First-principles data

Task: estimate the transition-state theory on optB88-vdW//r²SCAN+rVV10 (no better than guessing on published processes) result for the initial uptake of HfCl4 after the inhibitor bis(dimethylamino)dimethylsilane (100 Pa; a full layer wherever it stays) on clean Co(0001) surface versus an a-SiO2 surface with 4.1 OH groups per nm² (at 10 Pa precursor) (remark: r2SCAN+rVV10 missed its lab check on sticking probabilities; first steps on ideal surfaces, not a film's selectivity; one patch of a glass that a learned potential made; the slab has a lower form; this approach missed its lab check on selectivity; uptake on Co(0001) may be too high; uptake on SiO2 is rough).
Answer: log10 of the uptake rate on Co(0001) over that on SiO2 (150 °C) 0.0 and log10 of the uptake rate on Co(0001) over that on SiO2 (250 °C) 0.4